First-principles data

Crystal & Space group & Case & Functional & Remark & W_sep(with P) − W_sep(pure) per P atom for rigid cleavage [eV] & Critical stress σc for rigid cleavage, estimated at the r²SCAN peak-stress opening [GPa] & Relative change in peak traction compared with the pure crystal, estimated at the r2SCAN peak opening [%] \\
\hline
CoSi2 & Fm-3m & brittle cleavage along a (111) sheet of P solutes occupying Si lattice sites, fluorite-type structure, 2.05 P per nm² (1 per 4 primitive surface cells), charge-neutral cell, cleaved between atomic planes 1.53 Å apart, Si-terminated on both sides & PBEsol on rescaled r2SCAN geometries & not checked against measurements & -0.84 & 27.9 & -4.2 \\